First-principles data

## HgZn₄S₂Te₃ (Cm, #8)
r2SCAN results
effective mass of electrons: 0.12 mₑ